Calculated properties

r²SCAN+rVV10 predicts that the band of the C-O stretch of CO bonded to Ru (the higher in wavenumber of 2 such; one mode per cell) at the reacting site before the step O-Ru(C5H5)(CO)2* + H2O → O-Ru(OH)(CO)2* + CpH (earlier: RuCpEt(CO)2 binds at O-H and loses Et as C2H6) on hydroxylated α-cristobalite SiO2(101) (single silanols, 4.9 OH/nm²) (1.6 nm² per periodic cell) (remark: not checked against measurements) has an out-of-plane IR intensity per cell of 0.1 km/mol.